Computed values

Crystal & Symmetry & System & Method & Remark & Result \\
\hline
organosilicate glass (SiCOH) with CH3/Si = 1 (Si$_{22}$C$_{22}$O$_{33}$H$_{66}$ model) & - & reaction Si-CH3 + H2O → Si-OH + CH4 of one molecule with one Si-CH3 bond, at the TS, single site selected for low E$_{TS}$, initial d(Si–C) = 1.85 Å, attacked Si bonded to 2 O + 2 C, leaving C to 3 H + 1 Si at θ = 111°, 111°, 113° from this bond & r2SCAN+rVV10 & the glass is a bond-switching model & net atomic charge on the attacked Si (Bader) 3.08 e; partial charge (Bader) on the leaving C -0.61 e; Bader charge on the O atom of the molecule -1.35 e; net Bader charge on the transferring H 0.41 e \\
an O vacancy near the interface of amorphous HfO2 on amorphous InGa3Zn2O8 & - & 5.5 Å into the amorphous HfO2 from interface 2, at a site bonded to 4 Hf & HSE & one site in one model; a nearby site is lower; a lower state of another sort isn't counted; a lower structure may be missing; this method missed its lab check & U_eff (q = +1) 0.57 eV \\
amorphous form of InGaZnO$_{4}$ & - & O atom (bonded to 1 In, 1 Ga and 2 Zn at 1.99 to 2.23 Å), defect-free quenched configuration #7 & r²SCAN & such values missed their lab check; a learned potential made the glass & ¹⁷O QCC (C_Q) 1.66 MHz; asymmetry parameter of the nuclear quadrupole interaction 0.83 \\
gaseous SiMe3(NMe2)⁺ & - & doublet, cation of: (dimethylamino)trimethylsilane (DMATMS) & ωB97X-D3(BJ) & - & center-to-ligand Si-C separation 1.847 Å; d(Si–N) 1.868 Å; smallest ∠(C–Si–C) 114 degrees; largest angle subtended at Si by two C atoms 115 degrees; smallest ∠(C–Si–N) 103 degrees; largest ∠C–Si–N 106 degrees \\
MoF$_{6}$ on amorphous Al$_{2}$O$_{3}$ bearing 7.2 nm⁻² F & - & molecular adsorption, coverage 0.90 nm⁻² & rev-vdW-DF2//r2SCAN+rVV10 & not checked against measurements; one small patch, and a learned potential made the glass; the surface is metastable, as it has a lower form; at best metastable, as a reacted form is lower in r2SCAN+rVV10 & binding energy to the surface (negative if bound) -0.57 eV \\
OSG network (SiCOH) of composition Si$_{30}$C$_{10}$O$_{55}$H$_{30}$ with a third as many CH3 groups as silicon atoms & - & one NH3 molecule, in the ring of 10 Si and 10 O forming one cell's limiting constriction, whose centre lies 0.9 Å from the nearest atom of the undistorted network, shortest contact 2.10 Å for H···O & transition-state theory on r2SCAN+rVV10 & not checked against measurements; the glass is a bond-switching model; a lower path may be missing; uncertain by an order of magnitude or more; a real film may be far more permeable & base-10 logarithm of the gas permeability of that cell in mol/(m·s·Pa) at 200 °C in the dilute limit -19.5; base-10 logarithm of the gas permeability of that cell in mol/(m·s·Pa) at 400 °C in the dilute limit -18.2 \\
amorphous indium zinc oxide with an atomic In:Zn ratio of 1:1 & - & Zn atom (bonded to 4 O; 3.90 Å from the defect) at an O vacancy (charge +2; the missing O was bonded to 3 In; nearest metals In at 1.9 Å, In at 2.1 Å, In at 2.6 Å, Zn at 2.9 Å and Zn at 3.3 Å) & r²SCAN & such values missed their lab check; a learned potential made the glass & zinc-67 quadrupolar coupling C_Q 10.0 MHz; asymmetry parameter of the nuclear quadrupole interaction 0.87 \\
single W atom adsorbed on a free-standing 1H-MoS$_{2}$ monolayer containing one substitutional Re at one Mo site & - & - & RPBE on r2SCAN+rVV10 geometries & the same calculation in r2SCAN+rVV10 missed its lab check; a lower state that displaces an atom of the sheet isn't counted & binding energy at the most stable site, relative to the free atom (positive = bound) 3.96 eV; ΔE at the most stable site, relative to an adatom on the defect-free sheet -2.66 eV \\
SiF(NH$_{2}$)$_{3}$⁺ → F⁺ + Si(NH$_{2}$)$_{3}$ in the gas phase & - & - & ωB97M-V//ωB97X-D3(BJ) & not checked against measurements & energy change on dissociation at 0 K 15.48 eV \\
the reactant complex of the gas-phase reaction Hf(CH3)2Cp2 + Si(OH)(OSiH3)3 → Hf(OSi(OSiH3)3)(CH3)Cp2 + CH4 & - & singlet; second reactant: a molecular model of a lone silanol; surface modeled: silica & ωB97X-D3(BJ) & - & hydrogen–carbon distance for the bond that the reaction forms 2.13 Å; Mayer bond order of the new H–C bond made by the reaction 0.10 \\
monoclinic HfO2 & P21/c & interstitial Rh, net spin 0 μB at charge +3 and 1 μB at charge +2 & r²SCAN & a lower electronic state was found; such barriers missed their lab check, and real ones can be far lower & Marcus activation energy for electron capture by the defect in charge state +3 0.76 eV \\
(10$\bar{1}$0) 180° domain wall in R3c LiTaO$_{3}$ & - & X-wall configuration, biaxial strain η = +3% in the plane perpendicular to the spontaneous polarization & LDA on r2SCAN+rVV10 geometries & not checked against measurements; the cell's two walls differ & domain wall formation energy per unit area 56.9 mJ/m²; DW migration barrier (whole wall, one step) 8.3 mJ/m² \\